DD-PBE0 on r2SCAN geometries gives an extra Ca atom in ordinary-density amorphous SiO2 built by bond switching (q = 0, average of the lowest-energy sites of the cells) (remark: not checked against measurements; the glass is a bond-switching model) a solution energy (against a free Ca atom) of -2.05 eV.
PBEsol on r2SCAN geometries predicts that Na on Al's site in NiAl (space group Pm-3m) (remark: not checked against measurements) has a solution energy (against bulk Na and bulk Al) of 3.04 eV.
DFT (r2SCAN) gives a Co_W center in cubic W (space group Im-3m) (remark: not checked against measurements) a solution energy (against bulk Co) of 0.95 eV.
r2SCAN on r2SCAN+rVV10 geometries gives one Xe atom in hydrogenated amorphous silicon carbonitride (a-SiCN:H, 21 at.% H, Si46N32C26H28 cell) (most stable location in one simulation box, center-to-nearest-atom distance in undisturbed glass: 2.22 Å, shortest contact: Xe···H 2.30 Å) (remark: not checked against measurements; the glass is a bond-switching model) a solution energy (from the free gas, negative if bound) of 1.41 eV.